Computed values

HISS predicts that Re3CdGe2 (P6/mmm) has a volume of 17.6 Å³/atom.

r2SCAN gives an indium substitutional on thallium (In_Tl) in BaTl2S2 (R-3m) (1 in 14) (remark: doubtful: it includes the strain energy of another functional's geometry) a substitution energy of 0.14 eV.

PBEsol predicts that a copper substitutional on gold (Cu_Au) in Hf5Co2Au (I4/mcm) (1 in 4) has a density of states within about 0.4 eV of the Fermi level of 0.995 states/eV per atom.

r²SCAN+SOC gives a tin substitutional on bismuth (Sn_Bi) in Ca2BiAs (P4/mmm) (1 in 8) a density of states within about 0.4 eV of the Fermi level of 0.444 states/eV per atom.

HISS predicts that the (010) surface of CdZnS2 (Pmc21) (20.6 Å film) has an electron affinity of 3.66 eV.

EAM (force field) gives a (100) slab of Co2Pd2Ni3 (Imm2) (6.4 Å film) a surface energy of 1.94 J/m2.

DD-r²SCANH gives B6PAs3Sb2 (P3m1) a theoretical widest gap near the Fermi level of 1.046 eV and a theoretical gap between filled and empty levels of 1.046 eV.

r2SCAN gives a rhenium substitutional on lead (Re_Pb) in rock-salt PbTe (Fm-3m) (3.7% Re) a lattice constant a of 6.500 Å, a mean distance from the doped site to its 6 nearest neighbours of 2.787 Å and a change in volume per atom of -1.585 %.

r2SCAN predicts that In5GaAsSb5 (P3m1) has a lattice constant a of 4.524 Å and a lattice constant c of 22.39 Å.

DD-RSH-CAM gives Hg2ZnS3 (C2) a theoretical widest gap near the Fermi level of 2.782 eV and a theoretical gap between filled and empty levels of 2.782 eV.

HSE03 predicts that a (100) slab of HfTiB4 (I-4m2) (8.0 Å film) has a work function of 4.64 eV.

HSE06 predicts that the (10-10) surface of HfMo2N3 (P6322) (4.3 Å film) has a density of states within about 0.2 eV of the Fermi level of 0.407 states/eV per atom.

HISS gives a (11-20) slab of Pt2ZnGe2 (about 9 Å thick (on the ordered crystal's own axes), with Ni for the outermost Pt) a work function of 4.50 eV.

PBEsol predicts that a neutral titanium vacancy (V_Ti) (site 1 of 3) in NbTi3O8 (Cm) (36-atom cell, from the pure elements) has a defect formation energy of 6.70 eV.

r2SCAN gives a (100) slab of Ta3Ni4 (I4/mmm) (6.3 Å film) a mean distance to the nearest neighbour of 2.472 Å, a distance between the film's outermost nuclei of 4.571 Å and a shortest distance between two atoms of 2.446 Å.

BLYP predicts that the (001) surface of CoPd2 (Immm) (8.1 Å film) (remark: doubtful: it includes the strain energy of another functional's geometry) has a surface energy of 1.11 J/m2.